{"compound": "amorphous HfO2 surface bearing 6.7 OH groups per nm²", "system": "reaction O-H* + Hf(NMe2)4 → O-Hf(NMe2)3* + HNMe2 (Hf(NMe2)4 = tetrakis(dimethylamido)hafnium) at a full inhibitor layer of FC6H4NH2 (bound by FC6H4NH2 + OH* → C6H5NF* + H2O; 3.3 per nm²), less one molecule per cell,, 1.19 nm² cell, gas at 10 Pa", "method": "transition-state theory on HSE06-D3(BJ)//r2SCAN+rVV10", "remark": "not checked against measurements; one patch of a glass that a learned potential made; with estimated vibrations", "Arrhenius activation energy of the surface reaction starting from the adsorbed state at 250 °C [eV]": 0.65, "log10 of the rate constant from the adsorbed state in s⁻¹ at 250 °C": 2.9, "log10 of the reverse rate constant in s⁻¹ at 250 °C": 6.4, "log10 of the reactive sticking coefficient at 250 °C": -4.7}
{"compound": "bare (111) face of copper", "system": "reaction HfCp(OMe)3 → Hf(C5H5)(OMe)2* + OMe* (HfCp(OMe)3 = (cyclopentadienyl)trimethoxohafnium) at a full inhibitor layer of acetic acid (bound by AcOH → C2H3O2* + ½ H2; 6.7 per nm²), 1.48 nm² cell, gas at 10 Pa", "method": "transition-state theory on r2SCAN+rVV10", "remark": "not checked against measurements; an unconfirmed saddle; the inhibitors move aside, over an unknown barrier; with estimated vibrations", "Arrhenius activation energy of the surface reaction starting from the adsorbed state at 250 °C [eV]": 1.86, "log10 of the frequency factor for reaction of the adsorbed molecule in s⁻¹ at 250 °C": 10.5, "log10 of the rate constant from the adsorbed state in s⁻¹ at 250 °C": -7.4, "log10 of the reverse rate constant in s⁻¹ at 250 °C": -2.0, "log10 of the reactive sticking coefficient at 250 °C": -22.0}
{"compound": "bare (100) face of TiN", "system": "reaction [C9H15N2]* + Ru(tmm)(CO)3 → [C9H15N2]Ru(tmm)(CO)2* + CO (Ru(tmm)(CO)3 = tricarbonyl(trimethylenemethane)ruthenium) at a full inhibitor layer of 1,3-diisopropylimidazol-2-ylidene (bound by IiPr → C9H15N2* + ½ H2; 1.7 per nm²), less one molecule per cell,, 1.78 nm² cell, gas at 10 Pa", "method": "transition-state theory on optB88-vdW//r2SCAN+rVV10", "remark": "not checked against measurements; a lower path may exist; an upper limit; from a constrained structure, not a true saddle; other bonds change too; the true top may be higher; with estimated vibrations", "Arrhenius activation energy of the surface reaction starting from the adsorbed state at 250 °C [eV]": 3.09, "log10 of the rate constant from the adsorbed state in s⁻¹ at 250 °C": -16.7, "log10 of the reactive sticking coefficient at 250 °C": -23.3}
{"compound": "bare (110) face of tungsten", "system": "reaction Hf(NMe2)4 → C8H23HfN4* + H* (by C-H scission; Hf(NMe2)4 = tetrakis(dimethylamido)hafnium) at a full inhibitor layer of pinacolborane (bound by HBpin → BC6H12O2* + ½ H2; 2.7 per nm²), less one molecule per cell,, 1.48 nm² cell, gas at 10 Pa", "method": "transition-state theory on optB88-vdW//r2SCAN+rVV10", "remark": "not checked against measurements; with estimated vibrations", "Arrhenius activation energy of the surface reaction starting from the adsorbed state at 250 °C [eV]": 0.65, "log10 of the rate constant from the adsorbed state in s⁻¹ at 250 °C": 2.3, "log10 of the reactive sticking coefficient at 250 °C": -4.7}
{"compound": "bare (0001) face of ruthenium", "system": "reaction CH3S* + H2 → MeSH + H* at a full inhibitor layer of methanethiol (bound by MeSH → CH3S* + ½ H2; 6.3 per nm²), 1.57 nm² cell, gas at 10 Pa", "method": "transition-state theory on r2SCAN+rVV10", "remark": "this method missed its lab check on layers' densities and losses", "Arrhenius activation energy of the surface reaction starting from the adsorbed state at 250 °C [eV]": 0.65, "log10 of the frequency factor for reaction of the adsorbed molecule in s⁻¹ at 250 °C": 12.7, "log10 of the rate constant from the adsorbed state in s⁻¹ at 250 °C": 6.4, "log10 of the reverse rate constant in s⁻¹ at 250 °C": 11.3, "Arrhenius-form activation energy for release of the gaseous product from the surface at 250 °C [eV]": 1.01, "log10 of the frequency factor for desorption of the gaseous product in s⁻¹ at 250 °C": 17.2}
{"compound": "(101)-oriented α-cristobalite SiO2 with surface Si–H species at an areal density of 4.9 nm⁻²", "system": "reaction Mo(CO)6 → Mo(CO)5* + CO, 1.63 nm² cell, gas at 10 Pa", "method": "transition-state theory on optB88-vdW//r2SCAN+rVV10", "remark": "r2SCAN+rVV10 missed its lab check on sticking probabilities; a lower path may exist; the saddle may be that of another motion", "Arrhenius activation energy of the surface reaction starting from the adsorbed state at 250 °C [eV]": 1.53, "log10 of the rate constant from the adsorbed state in s⁻¹ at 250 °C": -1.3, "log10 of the reverse rate constant in s⁻¹ at 250 °C": 8.3, "log10 of the reactive sticking coefficient at 250 °C": -13.8}